Relaxed structures from a DFT study of B on Si's site next to C on Si's site in SiC (P63mc)

They can include metastable forms and reference structures, such as a clean host or a free molecule. Learned potentials proposed many of the starting structures, and made any amorphous part.

A periodic cell (BC201Si198, charge -1), relaxed in HSE06:
400
Lattice="15.3638 0 0 -7.6819 13.3055 0 0 0 20.1123" pbc="T T T"
Si -0.001 0.009 0.014
Si 3.072 0.003 0.005
Si 6.145 0.001 0.003
Si 9.219 0.001 0.004
Si 12.293 0.009 0.015
Si 1.529 2.66 0.014
Si 4.606 2.66 0.007
Si 7.684 2.66 0.006
Si 10.764 2.659 0.015
Si -3.066 5.317 0.014
Si -0.005 5.317 0.014
Si 3.07 5.321 0.006
Si 6.145 5.322 0.003
Si 9.221 5.321 0.005
Si -4.606 7.983 0.005
Si -1.535 7.982 0.005
Si 1.533 7.982 0.007
Si 4.608 7.984 0.003
Si 7.683 7.984 0.003
Si -6.145 10.648 0.005
Si -3.072 10.645 0.002
Si 0 10.645 0.003
Si 3.072 10.647 0.006
Si 6.146 10.648 0.005
C -0.004 0.017 1.907
C 3.07 0.004 1.89
C 6.145 0.001 1.888
C 9.221 0.002 1.888
C 12.297 0.018 1.908
C -1.535 2.663 1.865
C 1.52 2.66 1.905
C 4.603 2.659 1.894
C 7.686 2.659 1.892
C 10.772 2.658 1.908
C -3.061 5.311 1.906
C -0.01 5.31 1.905
C 3.07 5.321 1.89
C 6.146 5.322 1.888
C 9.221 5.321 1.89
C -4.605 7.981 1.891
C -1.534 7.98 1.89
C 1.531 7.979 1.894
C 4.608 7.984 1.888
C 7.683 7.984 1.888
C -3.072 10.645 1.888
C 0 10.645 1.888
C 3.073 10.65 1.892
C 6.146 10.648 1.89
C -6.146 10.65 1.891
Si 3.056 1.778 2.531
Si 6.144 1.775 2.521
Si 9.231 1.775 2.523
Si 1.533 4.434 2.533
Si 4.606 4.435 2.52
Si 7.683 4.435 2.519
Si 10.758 4.435 2.528
Si -3.066 7.087 2.522
Si -0.005 7.08 2.531
Si 3.071 7.095 2.52
Si 6.145 7.097 2.518
Si 9.22 7.096 2.518
Si -4.608 9.758 2.518
Si -1.536 9.754 2.519
Si 1.536 9.756 2.521
Si 4.609 9.76 2.519
Si 7.682 9.76 2.518
Si -6.151 12.43 2.522
Si -3.076 12.421 2.519
Si 0.002 12.42 2.518
Si 3.079 12.429 2.523
Si 6.147 12.423 2.528
Si -0.035 1.8 2.561
Si 12.334 1.799 2.564
Si -1.532 4.392 2.561
C 3.023 1.784 4.422
C 6.143 1.777 4.411
C 9.258 1.778 4.412
C 1.539 4.437 4.413
C 4.607 4.436 4.408
C 7.684 4.436 4.408
C 10.754 4.438 4.413
C -0.017 7.049 4.422
C -3.055 7.062 4.409
C 3.072 7.095 4.408
C 6.146 7.097 4.408
C 9.22 7.095 4.408
C -1.536 9.75 4.41
C -4.61 9.757 4.409
C 1.537 9.754 4.411
C 4.61 9.76 4.408
C 7.682 9.76 4.408
C -3.08 12.423 4.41
C 0.004 12.421 4.409
C 6.147 12.417 4.413
C -6.167 12.451 4.409
C 3.096 12.452 4.412
C -0.179 1.884 4.483
C 12.481 1.884 4.495
C -1.531 4.226 4.483
Si 3.059 0.013 5.036
Si 6.144 0.002 5.031
Si 9.229 0.006 5.032
Si 12.333 0.047 5.044
Si 15.327 0.049 5.041
Si 4.585 2.663 5.034
Si 7.696 2.662 5.03
Si 10.817 2.675 5.044
Si 3.067 5.319 5.034
Si 6.144 5.32 5.03
Si 9.221 5.321 5.032
Si 12.314 5.267 5.041
Si -4.6 7.97 5.029
Si -1.532 7.965 5.036
Si 1.525 7.963 5.034
Si 4.606 7.984 5.03
Si 7.684 7.985 5.029
Si -3.073 10.645 5.031
Si 0 10.643 5.031
Si 6.146 10.648 5.032
Si -6.153 10.66 5.029
Si 3.08 10.657 5.03
C -1.512 2.676 5.063
Si 1.461 2.688 5.083
Si -0.015 5.244 5.083
C -1.445 2.714 6.739
C 0 0 6.912
C 3.059 0.016 6.917
C 6.143 0.002 6.916
C 9.221 0.002 6.915
C 12.304 0.013 6.917
C 4.587 2.665 6.915
C 7.683 2.662 6.914
C 10.772 2.667 6.917
C -3.073 5.323 6.912
C 3.073 5.323 6.913
C 6.144 5.323 6.914
C 9.219 5.323 6.914
C -4.607 7.981 6.913
C -1.53 7.964 6.917
C 1.528 7.963 6.915
C 4.608 7.982 6.914
C 7.682 7.984 6.914
C -6.147 10.648 6.913
C -3.074 10.644 6.915
C 0 10.642 6.916
C 3.074 10.645 6.914
C 6.146 10.645 6.914
C 1.433 2.721 6.952
C 0 5.203 6.952
Si 1.509 0.934 7.534
Si 4.599 0.892 7.54
Si 7.682 0.888 7.541
Si 10.765 0.893 7.537
Si 13.853 0.952 7.485
B -0.014 3.54 7.468
Si 3.018 3.548 7.536
Si 6.134 3.547 7.538
Si 9.23 3.549 7.54
Si 12.36 3.538 7.485
Si -1.51 6.163 7.534
Si 1.509 6.162 7.536
Si 4.602 6.205 7.541
Si 7.682 6.208 7.542
Si 10.762 6.203 7.539
Si -3.066 8.861 7.541
Si -0.001 8.859 7.54
Si 3.066 8.861 7.538
Si 6.144 8.872 7.542
Si 9.221 8.872 7.538
Si -4.615 11.542 7.541
Si -1.537 11.531 7.542
Si 1.537 11.532 7.541
Si 4.615 11.542 7.54
Si 7.68 11.541 7.539
C -0.016 3.539 9.28
C 1.535 0.887 9.426
C 4.608 0.888 9.433
C 7.682 0.887 9.433
C 10.754 0.887 9.428
C 13.829 0.904 9.396
C 6.144 3.548 9.432
C 9.221 3.548 9.431
C 12.306 3.542 9.396
C 3.068 3.55 9.429
C -1.537 6.208 9.426
C 1.536 6.205 9.429
C 4.608 6.209 9.434
C 7.682 6.209 9.434
C 10.756 6.207 9.431
C -3.072 8.87 9.433
C 0 8.869 9.433
C 3.071 8.87 9.432
C 6.145 8.871 9.434
C 9.219 8.871 9.432
C -4.61 11.533 9.433
C -1.537 11.532 9.434
C 1.536 11.532 9.433
C 4.61 11.534 9.431
C 7.681 11.534 9.431
Si -0.004 0.012 10.033
Si 3.065 0.006 10.046
Si 9.221 0.002 10.05
Si 12.301 0.012 10.033
Si -1.507 2.678 10
Si 1.499 2.678 9.996
Si 4.599 2.665 10.047
Si 10.769 2.665 10.033
Si -3.065 5.313 10.033
Si -0.004 5.282 9.996
Si 3.067 5.319 10.047
Si -1.535 7.974 10.046
Si 1.534 7.973 10.047
Si 6.143 0.002 10.052
Si 7.683 2.663 10.05
Si 6.143 5.322 10.052
Si 9.221 5.322 10.051
Si -4.608 7.981 10.051
Si 4.607 7.982 10.052
Si 7.682 7.984 10.052
Si -6.147 10.647 10.051
Si -3.074 10.644 10.051
Si 0 10.642 10.052
Si 3.074 10.645 10.05
Si 6.146 10.647 10.051
C 3.07 0.002 11.936
C 6.145 0.001 11.94
C 9.219 0.001 11.938
C 12.295 0.003 11.928
C 15.36 0.003 11.929
C -1.531 2.665 11.912
C 1.526 2.666 11.911
C 4.607 2.663 11.937
C 7.682 2.662 11.939
C 10.759 2.664 11.928
C -0.001 5.312 11.911
C 3.072 5.322 11.938
C 6.145 5.322 11.941
C 9.218 5.322 11.94
C 12.291 5.318 11.929
C -4.61 7.983 11.939
C -1.537 7.981 11.936
C 1.536 7.982 11.937
C 4.609 7.984 11.941
C 7.682 7.984 11.941
C -6.146 10.645 11.94
C -3.073 10.644 11.94
C 0 10.644 11.94
C 3.073 10.645 11.939
C 6.145 10.645 11.94
Si 12.3 1.78 12.55
Si -0.002 1.78 12.55
Si 3.062 1.781 12.551
Si 6.143 1.776 12.566
Si 9.222 1.777 12.561
Si -1.532 4.431 12.55
Si 1.531 4.432 12.552
Si 4.606 4.436 12.566
Si 7.682 4.436 12.568
Si 10.758 4.435 12.561
Si -3.072 7.092 12.561
Si 0 7.085 12.551
Si 3.071 7.094 12.566
Si 6.145 7.096 12.568
Si 9.219 7.096 12.568
Si -4.61 9.757 12.567
Si -1.536 9.755 12.566
Si 1.536 9.755 12.566
Si 4.609 9.758 12.568
Si 7.681 9.759 12.568
Si -6.149 12.422 12.561
Si -3.076 12.421 12.566
Si 0 12.419 12.567
Si 3.077 12.421 12.561
Si 6.146 12.422 12.561
C 0 1.775 14.452
C 3.069 1.777 14.452
C 6.145 1.775 14.461
C 9.22 1.776 14.458
C 12.293 1.776 14.451
C -1.536 4.435 14.452
C 1.535 4.435 14.453
C 4.609 4.436 14.461
C 7.682 4.436 14.462
C 10.755 4.435 14.458
C -3.073 7.095 14.457
C 0 7.093 14.452
C 3.073 7.096 14.461
C 6.145 7.097 14.463
C 9.218 7.096 14.463
C -4.61 9.757 14.462
C -1.536 9.757 14.46
C 1.537 9.757 14.461
C 4.609 9.758 14.462
C 7.681 9.758 14.463
C -6.147 12.419 14.457
C -3.074 12.419 14.46
C 0 12.419 14.461
C 3.074 12.42 14.458
C 6.145 12.42 14.458
Si -0.001 0.003 15.078
Si 3.07 0.003 15.078
Si 6.145 0.001 15.081
Si 9.22 0.001 15.08
Si 12.292 0.003 15.078
Si -1.535 2.662 15.075
Si 1.534 2.662 15.076
Si 4.606 2.662 15.079
Si 7.683 2.662 15.082
Si 10.757 2.661 15.078
Si -3.071 5.321 15.078
Si -0.001 5.32 15.076
Si 3.07 5.321 15.08
Si 6.145 5.322 15.083
Si 9.22 5.321 15.083
Si -4.608 7.982 15.082
Si -1.535 7.98 15.078
Si 1.535 7.981 15.079
Si 4.608 7.983 15.083
Si 7.682 7.984 15.084
Si -6.146 10.646 15.082
Si -3.073 10.645 15.081
Si 0 10.644 15.081
Si 3.073 10.646 15.082
Si 6.145 10.647 15.083
C 0 0.002 16.967
C 3.072 0.002 16.968
C 6.145 0.001 16.97
C 9.22 0.001 16.97
C 12.291 0.002 16.968
C -1.536 2.662 16.966
C 1.536 2.661 16.966
C 4.607 2.661 16.97
C 7.683 2.662 16.971
C 10.756 2.661 16.968
C -3.072 5.322 16.967
C -0.001 5.322 16.966
C 3.071 5.322 16.971
C 6.145 5.322 16.971
C 9.22 5.322 16.973
C -4.608 7.983 16.971
C -1.536 7.982 16.968
C 1.535 7.982 16.969
C 4.609 7.984 16.971
C 7.682 7.984 16.972
C -6.146 10.646 16.971
C -3.073 10.645 16.97
C 0 10.645 16.97
C 3.073 10.646 16.971
C 6.145 10.647 16.973
Si 1.535 0.889 17.6
Si 4.608 0.888 17.599
Si 7.682 0.887 17.6
Si 10.756 0.889 17.601
Si 13.828 0.888 17.598
Si 0 3.549 17.597
Si 3.07 3.547 17.602
Si 6.145 3.547 17.601
Si 9.221 3.547 17.603
Si 12.291 3.549 17.598
Si -1.536 6.208 17.6
Si 1.534 6.208 17.602
Si 4.608 6.209 17.6
Si 7.683 6.209 17.601
Si 10.758 6.208 17.602
Si -3.072 8.87 17.599
Si 0 8.87 17.599
Si 3.071 8.871 17.601
Si 6.145 8.872 17.601
Si 9.219 8.871 17.601
Si -4.609 11.533 17.599
Si -1.536 11.532 17.599
Si 1.536 11.532 17.6
Si 4.609 11.535 17.603
Si 7.682 11.536 17.603
C 1.535 0.889 19.495
C 4.609 0.887 19.492
C 7.682 0.887 19.492
C 10.757 0.889 19.496
C 13.828 0.888 19.49
C 0 3.549 19.489
C 3.068 3.546 19.497
C 6.145 3.547 19.495
C 9.223 3.545 19.499
C 12.292 3.548 19.49
C -1.536 6.208 19.495
C 1.532 6.207 19.497
C 4.608 6.209 19.493
C 7.683 6.209 19.493
C 10.76 6.207 19.498
C -3.071 8.87 19.492
C 0 8.87 19.492
C 3.071 8.871 19.495
C 6.145 8.873 19.493
C 9.22 8.872 19.494
C -4.609 11.534 19.492
C -1.536 11.532 19.491
C 1.536 11.533 19.492
C 4.609 11.538 19.499
C 7.682 11.538 19.498
Si -1.536 2.662 20.107

A periodic cell (BC201Si198, charge +1), relaxed in DD-r2SCAN (15.1% exact exchange):
400
Lattice="15.3472 0 0 -7.6736 13.291 0 0 0 20.0951" pbc="T T T"
Si 6.136 -0.001 -0.001
Si 9.206 -0.001 0.001
Si 12.279 -0.001 -0.001
Si -1.533 2.657 0
Si 1.536 2.656 0.003
Si 4.602 2.657 0.002
Si 7.672 2.657 0
Si 10.743 2.658 0
Si -3.069 5.316 -0.002
Si 0.001 5.316 0.002
Si 3.07 5.316 0.003
Si 6.138 5.317 0
Si -1.535 7.975 -0.002
Si 1.535 7.976 0.002
Si 4.605 7.976 0
Si -0.002 10.633 0
Si 3.069 10.633 0.001
C -1.533 2.654 1.887
C 1.536 2.652 1.892
C 4.602 2.653 1.891
C 7.671 2.654 1.886
C 10.742 2.655 1.885
C -3.069 5.313 1.884
C 0.002 5.312 1.888
C 3.07 5.314 1.889
C 6.138 5.313 1.886
C 9.208 5.313 1.882
C -1.535 7.973 1.885
C 1.535 7.974 1.887
C 4.604 7.975 1.887
C 7.672 7.97 1.878
C 10.742 7.971 1.878
C -3.071 10.63 1.882
C -0.004 10.632 1.888
C 3.068 10.632 1.888
C 6.136 10.634 1.881
C 9.206 10.63 1.879
C -4.604 13.286 1.884
C -1.539 13.288 1.887
C 1.532 13.289 1.888
C 4.605 13.289 1.887
C 7.673 13.289 1.883
Si 0.001 1.767 2.519
Si 3.069 1.763 2.522
Si 6.137 1.768 2.517
Si 9.207 1.77 2.513
Si 12.278 1.77 2.514
Si -1.534 4.426 2.513
Si 1.536 4.425 2.517
Si 4.604 4.425 2.517
Si 7.673 4.427 2.511
Si 10.743 4.427 2.51
Si -3.07 7.085 2.509
Si 0.001 7.085 2.513
Si 3.07 7.087 2.514
Si 6.138 7.085 2.511
Si 9.207 7.085 2.506
Si -4.605 9.742 2.502
Si -1.538 9.744 2.514
Si 1.532 9.747 2.515
Si 4.603 9.747 2.515
Si 7.666 9.742 2.499
Si -6.141 12.404 2.507
Si -3.072 12.4 2.515
Si -0.004 12.404 2.518
Si 3.068 12.404 2.515
Si 6.14 12.404 2.516
C 0.003 1.763 4.416
C 3.07 1.751 4.424
C 6.135 1.765 4.411
C 9.207 1.769 4.405
C 12.278 1.769 4.406
C -1.533 4.424 4.406
C 1.539 4.419 4.411
C 4.604 4.42 4.412
C 7.673 4.425 4.404
C 10.743 4.426 4.402
C -3.07 7.082 4.403
C 0.003 7.082 4.404
C 3.071 7.086 4.407
C 6.139 7.083 4.406
C 9.207 7.083 4.4
C -4.61 9.738 4.394
C -1.542 9.741 4.411
C 1.53 9.747 4.41
C 4.604 9.748 4.411
C 7.66 9.737 4.386
C -6.142 12.399 4.399
C -3.074 12.393 4.414
C -0.009 12.404 4.414
C 3.068 12.405 4.408
C 6.143 12.404 4.415
Si 9.204 -0.001 5.028
Si 12.278 -0.001 5.028
Si 1.538 2.645 5.038
Si 4.602 2.646 5.038
Si 7.672 2.652 5.025
Si 10.742 2.654 5.023
Si 13.814 2.652 5.028
Si 0.004 5.308 5.025
Si 3.071 5.312 5.027
Si 6.139 5.31 5.025
Si 9.208 5.309 5.019
Si 12.279 5.309 5.022
Si -1.533 7.965 5.021
Si 1.535 7.972 5.024
Si 4.605 7.974 5.024
Si 7.673 7.971 5.017
Si 10.742 7.967 5.015
Si -3.082 10.621 5.027
Si -0.008 10.631 5.03
Si 3.066 10.634 5.028
Si 6.141 10.633 5.029
Si 9.191 10.622 4.978
Si -7.667 13.284 5.044
Si -4.609 13.264 5.041
Si -1.546 13.288 5.04
C 9.171 10.608 6.84
C 9.2 -0.001 6.914
C 12.282 -0.001 6.914
C -1.529 2.648 6.915
C 1.546 2.639 6.928
C 4.596 2.638 6.928
C 7.67 2.651 6.911
C 10.743 2.654 6.909
C 0.008 5.305 6.911
C 3.074 5.316 6.912
C 6.141 5.312 6.914
C 9.209 5.31 6.906
C 12.28 5.309 6.91
C -1.528 7.96 6.906
C 1.537 7.974 6.91
C 4.609 7.976 6.911
C 7.679 7.974 6.915
C 10.741 7.967 6.909
C -3.098 10.61 6.931
C -0.019 10.632 6.919
C 3.067 10.635 6.915
C 6.149 10.636 6.928
C -1.56 13.287 6.936
C -4.616 13.233 6.957
C -7.653 13.278 6.953
Si 7.659 0.88 7.544
Si 10.741 0.883 7.538
Si 13.824 0.876 7.546
Si 0.008 3.531 7.539
Si 3.072 3.546 7.544
Si 6.137 3.536 7.538
Si 9.207 3.537 7.535
Si 12.28 3.535 7.537
Si -1.527 6.187 7.535
Si 1.539 6.201 7.538
Si 4.608 6.204 7.537
Si 7.681 6.202 7.529
Si 10.742 6.194 7.53
Si -3.059 8.831 7.533
Si 0.001 8.857 7.537
Si 3.071 8.863 7.537
Si 6.142 8.862 7.536
Si 9.214 8.88 7.502
Si -4.682 11.431 7.522
Si -1.566 11.513 7.545
Si 1.524 11.519 7.539
Si 4.607 11.521 7.539
Si 1.568 0.871 7.591
Si 4.565 0.865 7.587
Si 7.702 11.496 7.563
C 7.636 0.877 9.433
C 10.745 0.881 9.429
C 13.863 0.855 9.433
C 0.015 3.526 9.43
C 9.207 3.544 9.427
C 12.285 3.534 9.428
C 3.075 3.564 9.435
C 6.145 3.554 9.429
C -1.52 6.182 9.426
C 1.541 6.208 9.429
C 4.615 6.216 9.428
C 7.708 6.25 9.422
C 10.738 6.214 9.422
C -3.026 8.803 9.424
C 0.008 8.861 9.427
C 3.081 8.868 9.427
C 6.157 8.875 9.427
C 9.313 9.047 9.421
C -4.93 10.926 9.43
C -1.627 11.511 9.434
C 1.516 11.52 9.429
C 4.633 11.522 9.429
C 1.675 0.842 9.499
C 4.481 0.855 9.495
C 7.838 11.432 9.509
Si 10.745 2.655 10.049
Si -3.061 5.312 10.048
Si 9.216 5.318 10.05
Si 1.545 7.981 10.05
Si 3.073 10.638 10.049
Si 6.076 0.001 10.067
Si 9.193 0.001 10.05
Si 12.295 0 10.051
Si -1.519 2.644 10.052
Si 1.556 2.668 10.065
Si 4.598 2.68 10.063
Si 7.671 2.655 10.051
Si 0.016 5.306 10.052
Si 3.076 5.332 10.053
Si 6.148 5.34 10.051
Si -1.498 7.947 10.053
Si -4.566 7.982 10.057
Si 4.612 7.984 10.051
Si 7.679 8.028 10.061
Si -3.116 10.538 10.089
Si -0.03 10.632 10.05
Si 6.173 10.636 10.065
C 9.135 10.728 10.13
Si -7.589 13.276 10.076
B 3.079 0.439 10.21
C 9.188 10.653 11.733
C 3.076 0.036 11.785
C -0.002 0.016 11.935
C 6.139 0.008 11.935
C 9.205 0.005 11.932
C 12.279 0.007 11.932
C -1.532 2.663 11.932
C 1.539 2.675 11.939
C 4.611 2.678 11.938
C 7.675 2.664 11.933
C 10.744 2.662 11.932
C -3.067 5.321 11.93
C 0.005 5.321 11.934
C 3.076 5.329 11.934
C 6.149 5.332 11.93
C 9.212 5.322 11.929
C -4.599 7.978 11.924
C -1.528 7.975 11.933
C 1.539 7.982 11.932
C 4.61 7.986 11.93
C 7.69 7.996 11.921
C -3.081 10.635 11.935
C -0.01 10.638 11.93
C 3.067 10.641 11.93
C 6.132 10.644 11.933
Si -4.627 9.758 12.511
Si 7.675 9.774 12.523
Si -6.125 12.435 12.475
Si -3.082 12.432 12.515
Si 0.002 1.787 12.564
Si 3.074 1.795 12.553
Si 6.142 1.782 12.564
Si 9.209 1.777 12.563
Si 12.279 1.778 12.563
Si -1.531 4.435 12.561
Si 1.54 4.444 12.569
Si 4.611 4.448 12.566
Si 7.678 4.436 12.562
Si 10.746 4.433 12.562
Si -3.061 7.09 12.562
Si 0.007 7.092 12.566
Si 3.074 7.099 12.564
Si 6.143 7.102 12.557
Si 9.216 7.091 12.556
Si -1.535 9.748 12.564
Si 1.532 9.754 12.559
Si 4.6 9.756 12.562
Si -0.002 12.41 12.561
Si 3.068 12.413 12.56
Si 6.138 12.417 12.561
C 0.003 1.78 14.448
C 3.072 1.773 14.438
C 6.14 1.779 14.448
C -1.532 4.436 14.45
C 7.675 4.436 14.449
C 10.745 4.435 14.449
C -3.069 7.094 14.446
C 6.145 7.1 14.443
C 9.209 7.092 14.44
C -4.623 9.758 14.408
C -1.539 9.751 14.446
C 1.533 9.753 14.448
C 4.605 9.754 14.448
C 7.686 9.764 14.417
C -6.126 12.404 14.388
C -3.079 12.416 14.414
C -0.002 12.409 14.448
C 3.069 12.411 14.449
C 6.14 12.413 14.444
C 9.209 1.777 14.451
C 12.279 1.778 14.45
C 1.539 4.438 14.454
C 4.608 4.44 14.452
C 0.002 7.093 14.452
C 3.073 7.097 14.451
Si 0.008 0.003 15.049
Si -3.08 10.643 15.045
Si 3.07 0.001 15.052
Si 6.134 0.004 15.06
Si 9.207 0.004 15.072
Si 12.278 0.006 15.071
Si -1.534 2.663 15.073
Si 1.537 2.664 15.07
Si 4.607 2.665 15.069
Si 7.675 2.663 15.073
Si 10.744 2.662 15.073
Si -3.068 5.321 15.072
Si 0.002 5.321 15.075
Si 3.072 5.325 15.076
Si 6.143 5.325 15.072
Si 9.21 5.32 15.07
Si -4.607 7.983 15.056
Si -1.534 7.979 15.072
Si 1.536 7.981 15.074
Si 4.607 7.983 15.072
Si 7.68 7.987 15.058
Si -6.138 10.646 15.051
Si -0.002 10.638 15.071
Si 3.068 10.639 15.072
Si 6.142 10.641 15.06
C 0.007 0.001 16.938
C 3.067 0.002 16.939
C 6.134 0.001 16.946
C -4.604 7.982 16.941
C 7.675 7.983 16.943
C -6.139 10.64 16.937
C -3.075 10.637 16.935
C 6.142 10.636 16.945
C 9.207 0.002 16.955
C 12.279 0.003 16.953
C -1.533 2.661 16.955
C 1.537 2.661 16.952
C 4.603 2.662 16.952
C 7.673 2.661 16.955
C 10.744 2.661 16.956
C -3.068 5.32 16.954
C 0.001 5.319 16.958
C 3.071 5.321 16.958
C 6.14 5.322 16.954
C 9.209 5.321 16.952
C -1.534 7.978 16.953
C 1.536 7.978 16.956
C 4.606 7.978 16.954
C -0.001 10.635 16.953
C 3.069 10.636 16.954
Si 1.536 0.888 17.577
Si 4.602 0.888 17.577
Si 7.671 0.887 17.581
Si 10.743 0.888 17.585
Si 13.816 0.887 17.577
Si 0.002 3.546 17.585
Si 3.07 3.548 17.585
Si 6.139 3.547 17.583
Si 9.208 3.547 17.584
Si 12.279 3.546 17.585
Si -1.534 6.205 17.585
Si 1.536 6.206 17.587
Si 4.605 6.207 17.586
Si 7.675 6.208 17.579
Si 10.744 6.207 17.578
Si -3.07 8.866 17.575
Si 0 8.864 17.585
Si 3.07 8.864 17.585
Si 6.14 8.865 17.579
Si 9.209 8.867 17.573
Si -4.605 11.523 17.573
Si -1.538 11.521 17.576
Si 1.533 11.521 17.585
Si 4.605 11.521 17.58
Si 7.675 11.523 17.574
C 1.535 0.885 19.47
C 4.602 0.886 19.47
C 7.671 0.885 19.473
C 10.742 0.885 19.475
C 13.814 0.885 19.469
C 0.002 3.543 19.476
C 3.069 3.544 19.476
C 6.137 3.544 19.475
C 9.207 3.544 19.474
C 12.279 3.544 19.475
C -1.534 6.203 19.475
C 1.535 6.203 19.477
C 4.604 6.204 19.476
C 7.673 6.203 19.469
C 10.743 6.204 19.469
C -3.07 8.862 19.467
C 0 8.861 19.475
C 3.07 8.862 19.475
C 6.139 8.862 19.47
C 9.208 8.863 19.465
C -4.605 11.519 19.466
C -1.537 11.519 19.469
C 1.533 11.519 19.475
C 4.603 11.519 19.47
C 7.673 11.52 19.466
Si 0 0 20.092
Si 3.069 -0.001 20.092
Si 9.208 5.317 20.091
Si -4.604 7.975 20.087
Si 7.674 7.975 20.088
Si -6.14 10.634 20.087
Si -3.071 10.633 20.09
Si 6.138 10.635 20.09
